Mg2GeSe4 in I-42m, tetragonal by r²SCAN+rVV10 => elastic constant (C11) 48.3 GPa, elastic constant (C12) 19.5 GPa, elastic constant (C13) 29.2 GPa, elastic constant (C33) 36.0 GPa, elastic constant (C44) 21.7 GPa, elastic constant (C66) 12.8 GPa
CaC8O4F4·4H2O in P21/m, monoclinic by r²SCAN+rVV10 => elastic constant (C46) 0.3 GPa
CuSc5Se4 in I4/m by DFT-r2SCAN => elastic constant (C11) 159 GPa, elastic constant (C12) 47.4 GPa, elastic constant (C13) 30.4 GPa, elastic constant (C33) 201 GPa, elastic constant (C44) 39.8 GPa, elastic constant (C66) 49.0 GPa
Rb3ZnNi2F9 in P-3m1, trigonal by r²SCAN+U => elastic constant (C11) 145 GPa, elastic constant (C12) 54.9 GPa, elastic constant (C13) 55.2 GPa, elastic constant (C33) 144 GPa, elastic constant (C44) 45.1 GPa, elastic constant (C14) -0.3 GPa